DFT results

compound	space group	system	functional	result
cubic CrMoV2	Fm-3m, no. 225	substitutional Nb impurity at the Mo site (Nb_Mo), sublattice concentration 1/8	DFT-PBEsol	substitution energy 0.6 eV
monoclinic Cd5MgTe6	P2, no. 3	neutral Mg-on-Cd antisite (MgCd) (site 1 of 3), 24 atoms/cell	MS-PBEl	calculated largest spacing between adjacent energy levels near the Fermi level 1.357 eV; calculated energy gap between occupied and unoccupied states 1.357 eV